PtHg₂Cs₂Br₈ (C2/m) was studied in r2SCAN+rVV10, where its main component V_zz of the EFG tensor at Hg equals -46.7 ×10²¹ V/m² and its η_Q(Hg) equals 0.28.